DFT results

| Crystal | System | Theory | ¹⁷O Fermi contact term [MHz] | ¹⁷O dipolar hyperfine coupling T (A∥ = a_iso + 2T) [MHz] | Oxygen-17 quadrupole coupling constant (QCC) [MHz] | net spin within the atom's Voronoi cell [electrons] |
|---|---|---|---|---|---|---|
| low quartz (silica) | O(i)-O(i), charge +1, spin 1/2, about C2 symmetry, nucleus: O with 2 Si at 1.62 to 1.63 Å, 2.57 Å from the atom with the most spin, mean of 2 alike | PBEsol on HSE06 geometries | -8.43 | -3.30 | -5.30 | 0.019 |